Computed values

Calculations on ZrAuCuNi3 in R3m with DFT (PBEsol) yield an E_f of -0.4 eV per atom.
With DFT-LDA, we obtain for ordered Zr0.5Ti0.5TeSe in P2/m (remark: doubtful: it includes the strain energy of another functional's geometry) an E_f of -1.0 eV per atom.
Calculations on ScPS4 in P-1 with vdW-DF2 yield an E_f of -1.1 eV per atom.
Calculations on Ta3NbN5 in Cm with PET-MAD-S 1.6 (machine-learned potential) yield an E_f of -1.3 eV per atom.
Calculations on Cu4Hg2SnPbSe8 in Imm2 with DFT (PBEsol) yield an E_f of -0.2 eV per atom.
Calculations on WPt3Cu2 in P4/mmm with DFT-LDA yield an E_f of -0.2 eV per atom.
Calculations on Ti6Ta2Mo in P-3 with N12 (remark: doubtful: it includes the strain energy of another functional's geometry) yield an E_f of 0.0 eV per atom.
With PET-OMAD-S (machine-learned potential), we obtain for PdZrSb2 in P4/nmm an E_f of -0.6 eV per atom.
Calculations on ordered Hf0.5Zr0.5NbN2 in P3m1 with PET-MAD-S 1.6 (machine-learned potential) yield an E_f of -1.6 eV per atom.
With DFT-LDA, we obtain for Sr4Pt2Au in R-3m (remark: doubtful: it includes the strain energy of another functional's geometry) an E_f of -0.7 eV per atom.
Calculations on double perovskite La2FeCoO6 in R-3 with AM05 (remark: doubtful: it includes the strain energy of another functional's geometry) yield an E_f of -2.4 eV per atom.
Calculations on Mg2RuIn in P6_3/mmc with DFT (PBEsol) yield an E_f of 0.0 eV per atom.
Calculations on BaOsF6 in R-3 with SevenNet-l3i5+D3(BJ) (machine-learned potential) yield an E_f of -2.6 eV per atom.
With PET-OMat-S (machine-learned potential), we obtain for MgCu2Zn4 in I4/mmm an E_f of -0.1 eV per atom.
Calculations on ordered TlBr0.8I0.2 in C2/m with DFT (r2SCAN) yield an E_f of -1.0 eV per atom.
Calculations on SrZn2Al2 in I4/mmm with PET-OMAD-S (machine-learned potential) yield an E_f of -0.3 eV per atom.
With PBEsol+D3, we obtain for ordered Cs0.5K1.5LiSb in Pm (remark: doubtful: it includes the strain energy of another functional's geometry) an E_f of -0.5 eV per atom.
Calculations on LaRh3In4 in Im-3m with SevenNet-l3i5 (machine-learned potential) yield an E_f of -0.1 eV per atom.
Calculations on Mg2LaPt2 in I4/mmm with DFT (r2SCAN) yield an E_f of -1.0 eV per atom.
Calculations on Ni4Cu in I4/m with DFT (PBEsol) yield an E_f of 0.0 eV per atom.
With TM, we obtain for RuO2 in C2/m (remark: doubtful: it includes the strain energy of another functional's geometry) an E_f of -1.0 eV per atom. In the lab, RuO2 (P42/mnm) shows a formation enthalpy of -72.8 kcal/mol (298 K).
Calculations on Sc3Zr in P4/mmm with DFT (PBEsol) yield an E_f of 0.0 eV per atom.
With DFT (PBEsol), we obtain for TaPt2 in I4/mmm an E_f of -0.7 eV per atom.
Calculations on TiCrN in P4/nmm with hybrid DFT (HSE06) (remark: doubtful: it includes the strain energy of another functional's geometry) yield an E_f of -0.9 eV per atom.
Calculations on ordered NbMo0.5W2.5 in Immm with hybrid DFT (HSE06) yield an E_f of -0.1 eV per atom.
Calculations on Ti8Al2C3N3 in P-3m1 with PET-OMat-S (machine-learned potential) yield an E_f of -1.2 eV per atom.
Calculations on Hf5In in P-62m with DFT (r2SCAN) yield an E_f of -0.1 eV per atom.
Calculations on Ca3Ga4Si2 in C2/m with PET-MAD-S 1.6 (machine-learned potential) yield an E_f of -0.6 eV per atom.
Calculations on MoPt2 in Immm with DFT (r2SCAN) yield an E_f of -0.4 eV per atom.
With DFT (PBEsol), we obtain for ordered Ti2Pt2Al0.5In0.5Sb in I-4 an E_f of -0.8 eV per atom.
Calculations on Cu3BiSe4 in Pmn2_1 with DFT (r2SCAN) yield an E_f of -0.2 eV per atom.
Calculations on ordered Zn0.3Cd0.1Hg0.6S0.2Te0.8 in Cm with PET-OMat-S (machine-learned potential) yield an E_f of -0.3 eV per atom.